{"compound": "In₂SnTe₃S₂", "space_group": "P1, triclinic", "method": "HSE06", "theoretical band gap [eV]": 1.28}